Relaxed structures from a DFT study of these cases:
- a Si dangling bond (backed by three O) with added S near the interface of SiO2 on the polar faces of 4H-SiC
- a Si dangling bond (backed by three O) near the interface of SiO2 on the polar faces of 4H-SiC

They can include metastable forms and reference structures, such as a clean host or a free molecule. Learned potentials proposed many of the starting structures, and made any amorphous part.

A periodic cell (C91H7O63SSi120, charge +2, net moment 1 μB), relaxed in r2SCAN:
282
Lattice="11.0972 0 0 -0.4268 11.089 0 -0.8096 0.6209 25.9901" pbc="T T T"
C 4.053 4.628 0.495
C 4.925 1.628 0.635
C 3.166 7.622 0.611
C 10.846 0.107 0.747
C 7.957 1.038 0.714
C 1.879 2.379 0.746
C 0.959 5.289 0.701
C 6.156 6.857 0.686
C 8.274 9.023 0.687
C 2.312 10.558 0.742
C 10.005 3.043 0.768
C 7.024 3.883 0.764
C 9.184 6.055 0.786
C 0.182 8.286 0.787
C 5.298 9.812 0.768
Si 3.619 2.896 1.222
Si 2.75 5.857 1.158
Si 6.582 2.17 1.335
Si 5.728 5.128 1.282
Si 7.843 7.329 1.342
Si 4.871 8.084 1.318
Si 1.894 8.82 1.329
Si 7.024 10.319 1.254
Si 4.025 11.041 1.348
Si 1.452 0.658 1.365
Si 0.592 3.57 1.373
Si 8.727 4.308 1.376
Si -0.23 6.596 1.429
Si 9.975 9.501 1.364
Si 9.627 1.359 1.482
C 2.744 5.838 3.114
C 1.464 0.665 3.248
C 6.591 2.144 3.223
C 3.615 2.893 3.153
C 8.73 4.352 3.25
C 5.723 5.106 3.184
C 7.874 7.313 3.222
C 4.874 8.067 3.205
C 1.901 8.802 3.22
C 9.997 9.517 3.248
C 7.031 10.307 3.178
C 4.03 11.031 3.23
C 9.597 1.383 3.319
C 0.613 3.605 3.251
C -0.226 6.567 3.276
Si 3.179 1.175 3.848
Si 5.302 3.383 3.834
Si 2.334 4.122 3.813
Si 7.431 5.59 3.847
Si 4.442 6.338 3.815
Si 1.494 7.073 3.844
Si 6.584 8.57 3.828
Si 6.163 0.425 3.853
Si 0.204 1.892 3.912
Si 8.292 2.629 3.881
Si 10.438 4.84 3.883
Si 9.575 7.806 3.883
Si 3.601 9.305 3.857
Si 0.615 10.025 3.872
Si 8.72 10.749 3.89
C 6.167 0.412 5.747
C 5.309 3.376 5.736
C 2.339 4.121 5.727
C 7.438 5.592 5.739
C 4.449 6.339 5.72
C 1.49 7.07 5.74
C 6.587 8.561 5.727
C 3.181 1.168 5.753
C 0.197 1.894 5.788
C 8.293 2.628 5.763
C 10.439 4.846 5.762
C 9.582 7.803 5.764
C 3.604 9.3 5.753
C 0.619 10.026 5.768
C 8.721 10.751 5.772
Si 1.48 0.664 6.401
Si 9.577 1.392 6.384
Si 6.583 2.132 6.376
Si 3.61 2.887 6.384
Si 0.637 3.624 6.379
Si 8.725 4.356 6.37
Si 5.727 5.105 6.358
Si 2.76 5.838 6.38
Si -0.218 6.573 6.37
Si 7.862 7.322 6.361
Si 4.882 8.061 6.368
Si 1.906 8.793 6.387
Si 10.01 9.528 6.397
Si 7.014 10.273 6.393
Si 4.035 11.021 6.388
C 8.727 4.357 8.248
C 5.722 5.111 8.242
C -0.216 6.581 8.246
C 7.858 7.332 8.237
C 1.476 0.671 8.291
C 9.573 1.391 8.258
C 6.577 2.126 8.259
C 3.61 2.886 8.284
C 0.641 3.628 8.26
C 2.756 5.841 8.278
C 4.883 8.063 8.264
C 1.904 8.796 8.278
C 10.007 9.536 8.281
C 7.01 10.279 8.285
C 4.031 11.02 8.285
Si 6.99 3.855 8.843
Si 9.161 6.113 8.833
Si 7.872 0.915 8.923
Si 4.881 1.649 8.946
Si 1.909 2.399 8.932
Si 10.037 3.105 8.858
Si 4.032 4.606 8.925
Si 1.052 5.345 8.918
Si 6.162 6.829 8.895
Si 3.188 7.563 8.922
Si 0.197 8.299 8.907
Si 8.295 9.044 8.909
Si 5.307 9.781 8.927
Si 2.33 10.521 8.921
Si -0.664 11.264 8.915
C 10.048 3.095 10.721
C 6.978 3.85 10.694
C 9.158 6.122 10.68
C 7.874 0.924 10.832
C 1.905 2.412 10.836
C 4.034 4.611 10.831
C 1.049 5.345 10.827
C 6.162 6.831 10.791
C 3.189 7.569 10.827
C 0.188 8.296 10.794
C 8.291 9.047 10.802
C 5.305 9.784 10.831
C 2.323 10.525 10.806
C -0.672 11.277 10.804
C 4.875 1.652 10.873
Si 8.72 4.363 11.117
Si 1.466 0.68 11.425
Si 5.763 5.098 11.409
Si -0.265 6.566 11.415
Si 7.874 7.304 11.406
Si 1.888 8.803 11.432
Si 10.006 9.547 11.413
Si 9.579 1.429 11.473
Si 6.599 2.168 11.469
Si 3.596 2.907 11.521
Si 0.598 3.627 11.476
Si 2.758 5.849 11.475
Si 4.895 8.063 11.482
Si 7.013 10.283 11.457
Si 4.015 11.002 11.494
C 8.742 4.333 12.84
C 1.476 0.678 13.277
C 5.816 5.08 13.286
C -0.288 6.534 13.314
C 7.9 7.269 13.298
C 1.872 8.796 13.299
C 10.013 9.559 13.277
C 7.018 10.28 13.341
C 9.583 1.452 13.443
C 6.618 2.178 13.397
C 0.563 3.626 13.42
C 2.782 5.86 13.379
C 4.917 8.054 13.421
C 4.016 10.98 13.409
C 3.582 2.924 13.483
Si 7.633 5.44 13.823
Si 8.351 2.881 13.907
Si 10.192 4.796 13.876
Si 1.416 7.078 13.922
Si 9.592 7.819 13.872
Si 0.613 10.048 13.906
Si 6.162 0.43 13.986
Si 3.16 1.149 13.985
Si 0.224 1.875 14.017
Si 5.348 3.417 13.995
Si 4.552 6.3 13.955
Si 6.658 8.53 13.989
Si 3.547 9.218 14.048
Si 8.724 10.78 13.953
Si 2.237 4.201 14.071
C 8.714 4.413 15.167
H 1.251 7.157 15.367
O 9.535 7.953 15.499
O 0.663 10.215 15.547
O 6.043 0.441 15.597
O 2.958 1.023 15.612
O 5.533 3.634 15.622
O 4.796 6.158 15.581
O 6.988 8.569 15.616
O 8.732 10.526 15.581
O 0.434 1.663 15.67
O 1.954 4.492 15.676
O 3.295 8.939 15.651
Si 1.531 0.543 16.246
Si 8.486 9.017 16.158
H 8.694 4.453 16.253
Si 5.168 4.908 16.563
H 10.412 1.746 17.113
Si 2.377 5.127 17.122
O 2.457 6.742 17.107
Si 3.077 8.246 17.123
Si 6.234 0.768 17.158
O 7.457 1.812 17.294
O 3.848 4.523 17.404
O 6.224 5.293 17.725
O 4.566 8.23 17.733
O 8.755 8.97 17.723
O 4.899 1.47 17.767
O 1.225 11.498 17.842
O 6.122 10.432 17.874
O 10.015 1.504 17.962
O 2.086 9.095 18.077
O 1.475 4.576 18.349
Si 8.613 2.155 18.376
O 8.751 3.778 18.492
Si 5.589 9.093 18.621
O 8.945 6.486 18.691
Si 8.387 7.989 18.951
O 6.77 8.068 19.043
Si 1.466 10.311 18.952
Si 4.529 2.205 19.166
O 2.962 2.576 19.269
Si 5.895 5.021 19.326
O 5.431 3.494 19.471
Si 8.734 5.073 19.467
O 0.042 10.006 19.638
Si 1.847 3.666 19.654
O 8.136 1.466 19.765
O 4.845 9.568 19.958
O 0.502 2.957 20.209
O 7.268 5.19 20.15
S 4.475 6.308 20.234
O 2.483 10.649 20.188
O 4.936 1.16 20.318
O 9.031 8.581 20.294
O 9.832 4.871 20.627
Si 4.037 10.752 20.677
Si 10.077 9.696 20.814
O 2.402 4.595 20.901
Si 8.645 1.166 21.265
Si -0.536 3.587 21.298
O 9.24 10.994 21.3
O 9.48 2.484 21.731
O 1.047 6.684 21.75
O -0.231 9.034 22.069
O 7.331 0.916 22.2
Si 1.623 5.228 22.188
O 4.507 10.635 22.226
O 0.38 4.205 22.513
Si 0.193 7.642 22.738
Si 5.608 11.502 23.054
O 9.958 6.802 23.187
O 2.508 5.494 23.519
O 5.209 1.547 23.829
O 1.137 7.915 24.036
O 8.817 4.462 24.093
O 4.122 3.696 24.219
O 9.756 2.028 24.307
O 5.076 5.984 24.307
O 3.937 8.182 24.257
O 6.688 8.229 24.274
O 2.39 10.118 24.325
O 8.708 10.366 24.323
O 6.153 10.639 24.301
O -0.005 11.231 24.32
O 2.606 1.592 24.36
Si 9.58 5.876 24.44
Si 3.676 5.169 24.591
Si 4.068 2.198 24.733
Si 2.439 8.56 24.742
Si 5.319 7.508 24.8
Si 7.314 9.663 24.816
Si 1.494 11.319 24.883
Si 9.628 11.619 24.866
Si 8.788 3.117 25.026
O 7.433 2.135 25.317
O -0.109 5.686 25.28
O 8.557 6.768 25.351
H 0.988 3.013 25.64
H 6.245 4.489 25.659
H -0.647 8.857 25.682
H 4.457 10.443 25.665

A periodic cell (C91H7O63SSi120, charge -1), relaxed in r2SCAN:
282
Lattice="11.0972 0 0 -0.4268 11.089 0 -0.8096 0.6209 25.9901" pbc="T T T"
C 4.053 4.624 0.509
C 4.925 1.625 0.645
C 3.162 7.618 0.621
C 7.952 1.035 0.733
C 0.961 5.295 0.721
C 6.149 6.856 0.693
C 8.268 9.021 0.696
C 10.842 0.106 0.758
C 1.878 2.376 0.756
C 10.004 3.044 0.782
C 7.025 3.883 0.774
C 9.175 6.061 0.811
C 0.175 8.283 0.797
C 5.295 9.809 0.778
C 2.309 10.554 0.753
Si 3.62 2.891 1.23
Si 2.746 5.845 1.161
Si 6.586 2.168 1.343
Si 5.729 5.124 1.287
Si 7.843 7.315 1.344
Si 4.869 8.077 1.323
Si 1.889 8.811 1.335
Si 7.025 10.314 1.262
Si 1.451 0.655 1.372
Si 0.596 3.573 1.376
Si 8.729 4.311 1.383
Si -0.234 6.579 1.429
Si 9.974 9.493 1.369
Si 4.025 11.036 1.356
Si 9.625 1.359 1.488
C 2.743 5.838 3.122
C 6.587 2.147 3.232
C 3.613 2.892 3.161
C 5.722 5.107 3.192
C 7.868 7.314 3.23
C 4.87 8.067 3.211
C 1.898 8.8 3.227
C 7.026 10.307 3.186
C 4.027 11.03 3.238
C 1.461 0.664 3.255
C 9.595 1.383 3.325
C 0.612 3.604 3.257
C 8.728 4.352 3.258
C -0.228 6.567 3.284
C 9.993 9.516 3.253
Si 5.302 3.383 3.839
Si 2.334 4.121 3.817
Si 4.441 6.336 3.819
Si 1.49 7.067 3.847
Si 6.584 8.566 3.831
Si 6.164 0.424 3.856
Si 3.178 1.173 3.853
Si 0.203 1.891 3.916
Si 8.291 2.628 3.886
Si 10.438 4.839 3.887
Si 7.431 5.59 3.85
Si 9.574 7.799 3.883
Si 3.6 9.301 3.86
Si 0.612 10.021 3.875
Si 8.719 10.746 3.893
C 5.307 3.378 5.742
C 2.337 4.122 5.731
C 7.436 5.593 5.744
C 4.448 6.34 5.726
C 1.488 7.07 5.744
C 6.584 8.563 5.733
C 6.164 0.414 5.751
C 3.178 1.17 5.757
C 0.195 1.894 5.791
C 8.291 2.629 5.767
C 10.437 4.846 5.767
C 9.579 7.804 5.767
C 3.602 9.301 5.757
C 0.616 10.027 5.771
C 8.718 10.752 5.775
Si 1.476 0.667 6.403
Si 9.573 1.393 6.386
Si 6.58 2.135 6.379
Si 3.607 2.891 6.387
Si 0.634 3.626 6.382
Si 8.722 4.359 6.373
Si 5.723 5.109 6.362
Si 2.757 5.841 6.382
Si -0.222 6.576 6.371
Si 7.859 7.325 6.363
Si 4.879 8.064 6.371
Si 1.902 8.795 6.389
Si 10.004 9.53 6.398
Si 7.009 10.275 6.395
Si 4.032 11.024 6.391
C 8.726 4.358 8.249
C 5.721 5.112 8.245
C -0.217 6.582 8.246
C 7.857 7.333 8.238
C 1.475 0.672 8.291
C 9.572 1.392 8.258
C 6.576 2.128 8.261
C 3.609 2.887 8.286
C 0.64 3.629 8.26
C 2.755 5.842 8.28
C 4.882 8.065 8.266
C 1.903 8.797 8.279
C 10.006 9.537 8.281
C 7.009 10.281 8.286
C 4.03 11.022 8.287
Si 6.988 3.859 8.844
Si 9.158 6.115 8.832
Si 7.869 0.919 8.922
Si 4.877 1.654 8.947
Si 1.907 2.403 8.932
Si 10.035 3.108 8.856
Si 4.029 4.61 8.926
Si 1.049 5.348 8.917
Si 6.159 6.833 8.895
Si 3.185 7.566 8.923
Si 0.193 8.302 8.903
Si 8.291 9.047 8.908
Si 5.304 9.785 8.928
Si 2.327 10.524 8.919
Si -0.668 11.268 8.912
C 10.047 3.098 10.715
C 6.981 3.851 10.693
C 9.158 6.122 10.679
C 7.874 0.925 10.831
C 1.906 2.414 10.837
C 4.034 4.613 10.833
C 1.049 5.345 10.825
C 6.162 6.833 10.79
C 3.189 7.57 10.827
C 0.188 8.297 10.789
C 8.29 9.049 10.801
C 5.305 9.786 10.831
C 2.323 10.527 10.804
C -0.671 11.278 10.801
C 4.875 1.655 10.875
Si 8.728 4.357 11.114
Si 1.47 0.679 11.418
Si 5.767 5.096 11.405
Si -0.26 6.563 11.407
Si 7.877 7.302 11.4
Si 1.89 8.802 11.423
Si 10.009 9.546 11.402
Si 9.583 1.429 11.464
Si 6.602 2.167 11.465
Si 3.598 2.908 11.523
Si 0.6 3.625 11.469
Si 2.761 5.847 11.475
Si 4.899 8.062 11.481
Si 7.015 10.283 11.455
Si 4.017 11.002 11.489
C 8.736 4.343 12.837
C 1.475 0.683 13.271
C 5.814 5.086 13.278
C -0.286 6.537 13.304
C 7.898 7.275 13.292
C 1.869 8.801 13.288
C 10.012 9.563 13.266
C 7.016 10.285 13.342
C 9.583 1.456 13.438
C 6.618 2.18 13.391
C 0.559 3.629 13.415
C 2.78 5.865 13.379
C 4.918 8.057 13.421
C 4.014 10.984 13.403
C 3.581 2.931 13.493
Si 7.632 5.441 13.815
Si 8.352 2.884 13.899
Si 10.193 4.797 13.867
Si 1.417 7.082 13.916
Si 9.595 7.819 13.852
Si 0.614 10.049 13.891
Si 8.727 10.781 13.942
Si 6.16 0.434 13.984
Si 3.163 1.152 13.978
Si 0.225 1.878 14.005
Si 5.357 3.422 13.996
Si 4.556 6.299 13.956
Si 6.664 8.531 13.987
Si 3.545 9.218 14.039
Si 2.229 4.21 14.082
C 8.718 4.415 15.162
H 1.246 7.171 15.36
O 9.552 7.952 15.477
O 0.656 10.217 15.534
O 6.023 0.453 15.593
O 2.957 1.019 15.605
O 5.586 3.643 15.61
O 4.808 6.153 15.572
O 7.014 8.57 15.612
O 3.265 8.939 15.631
O 8.747 10.527 15.57
O 0.436 1.665 15.661
O 1.903 4.52 15.676
Si 1.529 0.541 16.236
H 8.695 4.454 16.248
Si 8.513 9.017 16.152
Si 5.198 4.908 16.574
H 10.397 1.741 17.108
Si 2.4 5.125 17.13
O 2.499 6.74 17.083
Si 3.106 8.248 17.119
Si 6.236 0.757 17.162
O 7.445 1.823 17.274
O 3.842 4.445 17.309
O 6.216 5.325 17.728
O 4.606 8.325 17.659
O 8.851 8.954 17.702
O 4.899 1.408 17.814
O 6.202 10.429 17.839
O 1.221 11.489 17.829
O 9.987 1.477 17.942
O 2.093 9.088 18.067
Si 8.594 2.153 18.364
O 1.501 4.595 18.369
O 8.759 3.764 18.482
Si 5.631 9.101 18.611
O 8.954 6.459 18.667
Si 8.435 7.973 18.923
Si 1.493 10.31 18.942
O 6.843 8.124 19.005
Si 4.553 2.254 19.174
O 2.965 2.579 19.253
O 5.483 3.515 19.386
Si 5.775 5.143 19.382
Si 8.673 5.059 19.461
O 8.13 1.44 19.749
Si 1.854 3.662 19.671
O 0.077 10.017 19.653
O 4.914 9.674 19.92
O 7.235 5.188 20.142
S 4.41 6.379 20.136
O 0.47 2.956 20.172
O 2.514 10.66 20.166
O 9.101 8.537 20.273
O 4.916 1.234 20.379
O 9.787 4.856 20.62
Si 4.064 10.798 20.662
Si -0.995 9.677 20.808
O 2.351 4.472 20.992
Si 8.643 1.143 21.246
Si -0.559 3.582 21.275
O 9.231 10.96 21.285
O 9.479 2.451 21.719
O 1.037 6.648 21.775
O -0.212 9.024 22.076
O 7.336 0.895 22.197
Si 1.597 5.183 22.215
O 4.507 10.635 22.221
O 0.312 4.194 22.528
Si 0.194 7.623 22.746
Si 5.607 11.496 23.05
O 9.949 6.811 23.209
O 2.453 5.449 23.574
O 5.209 1.538 23.835
O 1.135 7.908 24.047
O 8.802 4.466 24.109
O 4.135 3.692 24.238
O 9.753 2.033 24.319
O 5.052 5.985 24.318
O 3.932 8.194 24.271
O 6.674 8.234 24.281
O 2.375 10.115 24.334
O 8.703 10.37 24.334
O 6.153 10.642 24.305
O -0.01 11.241 24.331
O 2.61 1.588 24.372
Si 9.577 5.878 24.462
Si 3.66 5.159 24.604
Si 4.074 2.193 24.744
Si 5.309 7.507 24.806
Si 2.432 8.557 24.755
Si 7.308 9.661 24.828
Si 1.49 11.32 24.898
Si 9.621 11.626 24.88
Si 8.783 3.123 25.04
O 7.432 2.139 25.326
O -0.111 5.652 25.285
O 8.546 6.771 25.356
H 0.988 3.01 25.65
H 6.243 4.493 25.669
H -0.653 8.855 25.692
H 4.454 10.442 25.675

A periodic cell (C91H7O63SSi120, charge +1, net moment 2 μB), relaxed in r2SCAN:
282
Lattice="11.0972 0 0 -0.4268 11.089 0 -0.8096 0.6209 25.9901" pbc="T T T"
C 4.06 4.629 0.497
C 4.931 1.629 0.637
C 3.17 7.622 0.614
C 7.961 1.038 0.722
C 1.885 2.38 0.749
C 0.968 5.295 0.711
C 6.159 6.859 0.689
C 8.277 9.024 0.69
C 2.317 10.558 0.746
C 10.85 0.108 0.751
C 10.011 3.046 0.773
C 7.031 3.885 0.767
C 9.185 6.061 0.798
C 0.184 8.286 0.791
C 5.303 9.812 0.771
Si 3.625 2.895 1.224
Si 2.754 5.853 1.158
Si 6.591 2.172 1.337
Si 5.736 5.128 1.283
Si 7.85 7.323 1.341
Si 4.876 8.083 1.32
Si 1.897 8.818 1.33
Si 7.031 10.319 1.257
Si 1.458 0.658 1.367
Si 0.601 3.574 1.373
Si 8.735 4.312 1.379
Si -0.225 6.588 1.427
Si 9.981 9.499 1.365
Si 4.032 11.04 1.351
Si 9.632 1.361 1.484
C 2.75 5.84 3.116
C 6.595 2.147 3.226
C 3.62 2.894 3.155
C 5.729 5.108 3.186
C 7.877 7.315 3.224
C 4.878 8.068 3.207
C 1.906 8.802 3.222
C 10.001 9.518 3.249
C 7.035 10.308 3.181
C 4.035 11.032 3.232
C 1.469 0.666 3.25
C 9.602 1.385 3.32
C 0.619 3.606 3.253
C 8.736 4.353 3.253
C -0.221 6.568 3.278
Si 3.184 1.176 3.849
Si 5.308 3.385 3.835
Si 2.34 4.123 3.813
Si 7.437 5.592 3.847
Si 4.448 6.339 3.816
Si 1.498 7.072 3.844
Si 6.59 8.57 3.828
Si 6.17 0.426 3.853
Si 0.21 1.893 3.913
Si 8.297 2.63 3.882
Si 10.444 4.841 3.884
Si 9.581 7.804 3.882
Si 3.606 9.305 3.857
Si 0.619 10.025 3.872
Si 8.725 10.749 3.89
C 6.171 0.414 5.748
C 5.314 3.378 5.737
C 2.344 4.123 5.728
C 7.443 5.594 5.74
C 4.455 6.341 5.722
C 1.495 7.071 5.741
C 6.591 8.563 5.729
C 3.186 1.17 5.753
C 0.202 1.895 5.788
C 8.298 2.629 5.764
C 10.444 4.847 5.763
C 9.586 7.805 5.764
C 3.609 9.301 5.753
C 0.623 10.027 5.768
C 8.725 10.753 5.772
Si 1.484 0.666 6.4
Si 9.581 1.393 6.384
Si 6.588 2.135 6.376
Si 3.615 2.89 6.384
Si 0.642 3.626 6.379
Si 8.73 4.358 6.37
Si 5.731 5.108 6.359
Si 2.765 5.841 6.38
Si -0.214 6.575 6.369
Si 7.867 7.324 6.361
Si 4.887 8.064 6.369
Si 1.91 8.795 6.387
Si 10.013 9.53 6.396
Si 7.018 10.275 6.393
Si 4.039 11.023 6.388
C 8.732 4.359 8.248
C 5.727 5.113 8.243
C -0.211 6.582 8.246
C 7.863 7.334 8.237
C 1.481 0.672 8.291
C 9.578 1.393 8.258
C 6.582 2.128 8.259
C 3.615 2.887 8.284
C 0.646 3.629 8.259
C 2.761 5.843 8.279
C 4.888 8.065 8.264
C 1.909 8.798 8.278
C 10.012 9.537 8.28
C 7.015 10.281 8.285
C 4.036 11.022 8.286
Si 6.994 3.858 8.843
Si 9.165 6.115 8.832
Si 7.876 0.918 8.921
Si 4.885 1.652 8.944
Si 1.913 2.401 8.93
Si 10.042 3.107 8.856
Si 4.036 4.608 8.924
Si 1.056 5.347 8.916
Si 6.167 6.831 8.894
Si 3.192 7.566 8.921
Si 0.2 8.301 8.905
Si 8.299 9.046 8.908
Si 5.311 9.784 8.926
Si 2.334 10.523 8.919
Si -0.661 11.267 8.913
C 10.053 3.097 10.718
C 6.984 3.851 10.694
C 9.163 6.123 10.68
C 7.879 0.925 10.831
C 1.91 2.413 10.836
C 4.039 4.613 10.831
C 1.053 5.346 10.826
C 6.167 6.832 10.791
C 3.194 7.57 10.826
C 0.193 8.298 10.793
C 8.296 9.048 10.802
C 5.31 9.786 10.83
C 2.328 10.527 10.806
C -0.667 11.278 10.803
C 4.881 1.654 10.873
Si 8.729 4.361 11.115
Si 1.473 0.68 11.421
Si 5.77 5.098 11.406
Si -0.258 6.566 11.411
Si 7.881 7.304 11.402
Si 1.894 8.803 11.428
Si 10.012 9.547 11.408
Si 9.586 1.43 11.467
Si 6.605 2.169 11.465
Si 3.602 2.907 11.517
Si 0.604 3.626 11.47
Si 2.764 5.849 11.471
Si 4.901 8.063 11.478
Si 7.019 10.284 11.453
Si 4.021 11.002 11.49
C 8.743 4.339 12.838
C 1.48 0.68 13.275
C 5.819 5.083 13.285
C -0.283 6.537 13.311
C 7.903 7.273 13.297
C 1.876 8.799 13.296
C 10.017 9.562 13.275
C 7.022 10.283 13.34
C 9.587 1.455 13.441
C 6.622 2.18 13.396
C 0.566 3.628 13.418
C 2.786 5.863 13.377
C 4.921 8.056 13.42
C 4.021 10.983 13.407
C 3.586 2.926 13.483
Si 7.638 5.442 13.818
Si 8.357 2.883 13.901
Si 10.197 4.797 13.87
Si 1.421 7.079 13.916
Si 9.597 7.82 13.866
Si 0.618 10.049 13.899
Si 8.73 10.782 13.946
Si 6.168 0.432 13.98
Si 3.166 1.15 13.98
Si 0.228 1.877 14.009
Si 5.354 3.418 13.99
Si 4.557 6.301 13.951
Si 6.663 8.531 13.983
Si 3.552 9.219 14.041
Si 2.241 4.202 14.065
C 8.721 4.413 15.164
H 1.256 7.16 15.362
O 9.541 7.955 15.495
O 0.667 10.215 15.543
O 6.048 0.444 15.594
O 2.962 1.024 15.609
O 5.544 3.635 15.619
O 4.8 6.158 15.579
O 6.994 8.572 15.613
O 3.296 8.944 15.646
O 8.738 10.529 15.577
O 0.437 1.663 15.667
O 1.955 4.495 15.673
Si 1.535 0.543 16.239
H 8.702 4.453 16.25
Si 8.492 9.019 16.151
Si 5.176 4.908 16.559
H 10.411 1.735 17.1
Si 2.386 5.128 17.116
O 2.47 6.743 17.104
Si 3.085 8.249 17.116
Si 6.238 0.773 17.153
O 7.459 1.818 17.294
O 3.852 4.513 17.393
O 6.225 5.295 17.726
O 4.575 8.245 17.722
O 8.765 8.97 17.716
O 4.903 1.471 17.767
O 1.229 11.496 17.837
O 6.134 10.44 17.874
O 10.017 1.502 17.953
O 2.091 9.093 18.075
O 1.484 4.581 18.346
Si 8.618 2.156 18.373
O 8.762 3.778 18.491
Si 5.597 9.099 18.615
O 8.95 6.486 18.688
Si 8.393 7.99 18.944
Si 1.473 10.311 18.947
O 6.778 8.074 19.038
Si 4.533 2.213 19.164
O 2.964 2.578 19.267
Si 5.885 5.036 19.332
O 5.434 3.5 19.468
Si 8.734 5.073 19.465
O 0.052 10.007 19.639
Si 1.852 3.671 19.652
O 8.145 1.466 19.762
O 4.856 9.577 19.953
O 7.27 5.191 20.145
O 0.503 2.962 20.201
S 4.469 6.308 20.233
O 2.492 10.651 20.182
O 4.939 1.167 20.317
O 9.04 8.58 20.287
O 9.831 4.873 20.626
Si 4.046 10.757 20.674
Si 10.085 9.693 20.813
O 2.404 4.591 20.904
Si 8.651 1.165 21.263
Si -0.532 3.59 21.296
O 9.246 10.992 21.296
O 9.487 2.482 21.728
O 1.05 6.681 21.753
O -0.226 9.029 22.068
O 7.336 0.916 22.195
Si 1.629 5.227 22.191
O 4.514 10.639 22.223
O 0.385 4.202 22.51
Si 0.197 7.638 22.744
Si 5.614 11.506 23.056
O 9.963 6.8 23.193
O 2.513 5.491 23.521
O 5.213 1.551 23.825
O 1.143 7.915 24.037
O 8.825 4.463 24.094
O 4.125 3.696 24.221
O 9.762 2.031 24.309
O 5.079 5.986 24.308
O 3.939 8.183 24.26
O 6.685 8.237 24.273
O 2.391 10.118 24.326
O 8.711 10.37 24.324
O 6.16 10.645 24.301
O -0.001 11.235 24.322
O 2.615 1.589 24.361
Si 9.587 5.878 24.454
Si 3.681 5.169 24.598
Si 4.075 2.199 24.738
Si 2.443 8.56 24.75
Si 5.322 7.51 24.805
Si 7.318 9.665 24.822
Si 1.499 11.32 24.89
Si 9.632 11.623 24.873
Si 8.794 3.12 25.032
O 7.441 2.138 25.318
O -0.098 5.672 25.279
O 8.555 6.768 25.35
H 0.994 3.012 25.643
H 6.253 4.493 25.662
H -0.645 8.859 25.685
H 4.461 10.444 25.668
